At the vdW-DF2 level, HfCp2Me2 adsorbed on bare Mo(110) (adsorbed without dissociation, 0.89/nm²) (remark: partly dissociated, with a bond stretched by over 18%; at best metastable, as a reacted form is lower in r2SCAN+rVV10) shows a shortest Hf_ads–Mo_surf bond distance of 2.85 Å. According to harmonic transition-state theory on optB88-vdW//rev-vdW-DF2, the reaction Ir(CH2CHCHCH2)(Cp)* → Ir(CH2CHCCH2)(Cp)* + H* on Ir(211) (remark: the same calculation in rev-vdW-DF2 missed its lab check on barriers; the barrier may be far too high, as the path may not begin at the reactant's lowest pose) has a log10 k_fwd (s⁻¹) at 200 °C of 9.2, a log10 k_fwd (s⁻¹) at 300 °C of 10.0, a log10 k_fwd (s⁻¹) at 400 °C of 10.5, a log10 of the site-normalized backward rate constant in s⁻¹ at unit coverages, 300 °C of -1.4 and a log10 of the reaction probability per gas-surface collision at 300 °C of 0.0. At the r2SCAN level, Al vacancy in Al2Sc in Fd-3m shows a relaxation volume in a 192-site supercell of -4.5 Å3 and a shortest vacancy–Al distance of 2.56 Å. According to HSE06 ΔSCF on r2SCAN+rVV10 geometries, a surface N atom (bonded to 2 H, and to Si of the adsorbate; accepting an H bond from N, donating an H bond to N; 0.9 Å above the adsorbate-free surface's top heavy atom) beside reacted SiCl2 (turned into Cl2H2NSi (with NH2 from the slab, on Si)) on NH₂- and NH-covered beta-phase Si₃N₄(0001) (6.0 and 6.0 per nm², respectively) (adsorption density 0.67 nm⁻²) (remark: its lab check passed, but had no case like this; other products may be lower) has a N 1s core-level binding energy (CLBE, from the surface's pre-adsorption vacuum level, aligned to one measured peak) of 402.58 eV and a N 1s binding energy shift relative to the substrate peak of 2.15 eV. At the RPBE on rescaled r2SCAN geometries level, an unsupported (100) film with a thickness of 1.02 nm, made of Al₃Sc in Pm3̄m, no. 221 (5 atomic planes, Al termination on each side, ordered H adsorption on the top surface at 6 atoms nm⁻²) shows an electronic density of states D(E_F) per atom of the conducting material of 0.496 states/(eV atom). According to HSE06 ΔSCF on r2SCAN+rVV10 geometries, a surface Hf atom (bonded to 6 O, and to O of the adsorbate; 1.8 Å below the adsorbate-free surface's top heavy atom) beside intact adsorbed BuOH on hydroxylated monoclinic HfO2(-111), with 2.3 terminal OH and 2.3 bridging OH per nm² (coverage 0.76 per nm²) (remark: its lab check passed, but had no case like this; less sure for a transition metal in a compound) has a Hf 4f7/2 binding energy shift relative to the substrate peak of 0.17 eV. According to r2SCAN+rVV10, wurtzite Al0.67Sc0.33N with Ti on 4.17% of the cation sites and C on 4.17% of the anion sites (stress-free, one quasi-random Al30Sc16Ti2C2N46 cell) has a mean Al charge state from Bader partitioning, positive for electron loss of 2.49 e, a mean Sc charge state from Bader partitioning, positive for electron loss of 1.88 e, a mean Ti charge state from Bader partitioning, positive for electron loss of 1.94 e, a mean N charge state from Bader partitioning, positive for electron loss of -2.26 e and a mean C charge state from Bader partitioning, positive for electron loss of -2.40 e. According to PW6B95-D3(BJ)//ωB97X-D3(BJ), the gas-phase oxidative addition Rh(C2H4)Cp + CH3CH2I → Rh(C2H4)(C2H5)CpI (remark: the same calculation in ωB97M-V missed its lab check on transition metals' reaction enthalpies) has an enthalpy of reaction at 298 K of -146.1 kJ mol⁻¹.